Computed values

Formula & Symmetry & observed & Method & QSGW direct band gap [eV] \\
\hline
rhombohedral CaNiF$_{6}$ & R$\bar{3}$ & - & QSGW & 7.65 \\
PtS2 & P-3m1 & - & QSGW & 1.33 \\
kesterite Ag2ZnGeS4 & I-4 & Ag2ZnGeS4 (tetragonal, I-42m): band gap 2.5 eV & QSGW & 2.91 \\
rhombohedral AlS & R$\bar{3}$m & - & QSGW & 4.29 \\